Simulation summary

Within rev-vdW-DF2//r2SCAN+rVV10, the reaction HCl(g) → HCl(surface, split or whole) on amorphous Si2N2O with 1.7 NH2, 3.4 OH and 3.4 NH per nm², after adsorbing 6.8 HCl per nm² (1.18 nm² cell) (remark: not checked against measurements; a rebuilt layer, which a real surface needn't reach; its edge-sharing tetrahedra may be unusually reactive; one patch of a glass that a learned potential made; the starting surface has a lower form) is found to have a mean reaction energy (from zero up to this coverage) of -1.06 eV and a mean reaction energy (from 5.1 per nm² up to this coverage) of -0.75 eV.